compound, symmetry, functional, n_max − n_min, optical refractive index
Sr2TmBiO6 (strontium thulium bismuth oxide), "P21/c, No. 14", "r2SCANh, of the electrons alone, at long wavelengths", 0.009, 1.987
Sc3VO6, R-3, "HSE06, on the structure from r2SCAN+U, of the electrons alone, at long wavelengths", 0.021, 2.036
SrMg3SiN4, "I41/a, No. 88", "r2SCANh, of the electrons alone, at long wavelengths", 0.055, 2.114
CuInSnSe4 (copper indium tin selenide), "I-4, No. 82", "r2SCAN, of the electrons alone, at long wavelengths", 0.037, 3.034